First-principles data

GaMo4S8 (F-43m, #216) was studied in HSE06+D3, where its spin magnetic moment of Mo equals 0.17 μB.

δ-MoN (P63mc) was studied in AM05, where its spin magnetic moment of Mo equals 0.00 μB.

tugarinovite (MoO2) was studied in DFT (LDA), where its spin magnetic moment of Mo equals 0.00 μB.

red bronze KMo3O9 (C2/m, #12) was studied in vdW-DF3-opt2, where its spin magnetic moment of Mo equals 0.00 μB.

MoBr3 (Pmmn, #59) was studied in RPBE (remark: it relaxed far from the starting structure), where its spin magnetic moment of Mo equals 1.72 μB.

Mo5Ge3 (P6_3/mcm, #193) was studied in revTPSS, where its spin magnetic moment of Mo equals 0.00 μB.

Within rVV10, Ir3Ge7-type Mo3Sb7 is found to have a spin magnetic moment of Mo of 0.00 μB.

MoF5 (C2/m, #12) was studied in optB86b-vdW, where its spin magnetic moment of Mo equals 0.43 μB.